Mo1 Ti5 in P-1, (110)-oriented surface, 10.5 Å thin film / LDA (remark: doubtful: it includes the strain energy of another functional's geometry) / surface energy per unit area 2.56 J/m^2
Ir3 Pt1 in P4/mmm, (110)-oriented surface, 3.8 Å thin film / PET-MAD-S 1.6 (machine-learned potential) / surface energy per unit area 2.74 J/m^2
Nb2 O8 Ti1 V1 in Imm2, (100)-oriented surface, 10.0 Å thin film / PET-OMat-S (machine-learned potential) (remark: doubtful: a label or description may not fit the structure that was computed) / surface energy per unit area 0.54 J/m^2
As2 Ca2 Ra1 in P-3m1, (10-11)-oriented surface, 11.2 Å thin film / r²SCAN / surface energy per unit area 0.46 J/m^2
Cu1 Ga1 Y4 Zn2 in R-3m, (11-20)-oriented surface, 4.9 Å thin film / PBEsol / surface energy per unit area 1.19 J/m^2
Cd2 Mg1 S3 in Cmc2_1, (010)-oriented surface, 10.6 Å thin film / WC (remark: doubtful: it includes the strain energy of another functional's geometry) / surface energy per unit area 0.49 J/m^2
Ir1 Ni1 in I4_1/amd, (001)-oriented surface, 5.6 Å thin film / PBEsol / surface energy per unit area 3.27 J/m^2
strontium titanium oxide in P2_1/m, (010)-oriented surface, 3.8 Å thin film / HSE06 / surface energy per unit area 0.69 J/m^2
Cr1 Rh1 in P4/mmm, (110)-oriented surface, 11.1 Å thin film / r²SCAN+SOC (remark: doubtful: the reference from which the result counts may be unsound) / surface energy per unit area 1.30 J/m^2
Ga2BiSbO8 in Cmmm, (010) surface, 10.0 Å film / r²SCAN / surface energy per unit area 0.69 J/m^2
As1 Ga1 In4 P4 in Imm2, (100)-oriented surface, 4.1 Å thin film / HSE06 / surface energy per unit area 0.52 J/m^2
ScNiP in Pnma, (010) surface, 7.4 Å film / HSE06 (remark: doubtful: it includes the strain energy of another functional's geometry) / surface energy per unit area 2.06 J/m^2
Nb2 Te1 in C2/m, (001)-oriented surface, 9.5 Å thin film / PBEsol / surface energy per unit area 0.54 J/m^2
Au2 Bi2 Ge1 in P-1, (100)-oriented surface, 7.9 Å thin film / PBEsol / surface energy per unit area 0.49 J/m^2
AgCoF4 in Cmmm, (010) surface, 7.2 Å film / HSE06 (remark: not the ground state) / surface energy per unit area 0.12 J/m^2
Fe1 Zn2 in Cmcm, (001)-oriented surface, 4.2 Å thin film / HISS (remark: doubtful: it includes the strain energy of another functional's geometry) / surface energy per unit area 1.04 J/m^2